Computed values

rhombohedral ZrScN2 in No. 166 by r2SCAN+rVV10 -> E_f -2.17 eV atom⁻¹
monoclinic As2Te2S in No. 12 by r2SCAN+rVV10 -> E_f -0.04 eV atom⁻¹
tetragonal AgRhMg2 in No. 123 by DFT-r2SCAN -> E_f -0.38 eV atom⁻¹
tetragonal GaRe2Ti3 in No. 123 by DFT-r2SCAN -> E_f -0.55 eV atom⁻¹